PET-OMat-S (machine-learned potential) gives Ti<sub>3</sub>NbMn<sub>4</sub> (Fmmm) an average volume per atom of 14 A^3/atom.

r2SCAN gives Ba<sub>2</sub>PbScTi<sub>2</sub>O<sub>9</sub> (P-3m1) a formation energy from the elements of -3.0 eV atom⁻¹.

r2SCAN gives MgNb<sub>3</sub>Ir<sub>2</sub>NiIn<sub>2</sub> (Amm2) a bulk modulus K of 180 GPa.

PET-OMAD-S (machine-learned potential) predicts that Ba2Sc2S5 (Ima2) (remark: without LO-TO splitting) has a highest Γ-point phonon frequency of 393 cm^-1.

PBEsol gives MgAl2GeN4 (I-42m) a low-frequency dielectric constant of 9.

SevenNet-l3i5 (machine-learned potential) gives La4Ta2O11 (P-1) a formation energy from the elements of -3.3 eV atom⁻¹.

PET-MAD-S 1.6 (machine-learned potential) predicts that Cs<sub>2</sub>PdH<sub>6</sub> (Fm-3m) has an arithmetic mean of the Voigt and Reuss shear moduli of 3.68 GPa, an E<sub>VRH</sub> of 10.02 GPa, an elastic tensor component C<sub>11</sub> of 18.48 GPa, an elastic tensor component C<sub>12</sub> of 8.77 GPa, an elastic tensor component C<sub>44</sub> of 3.05 GPa and a Hill-averaged Poisson ratio of 0.361.

r2SCAN gives Ag<sub>9</sub>Cu (P4/m) a density of states within about 0.2 eV of the Fermi energy of 0.261 states/eV per atom.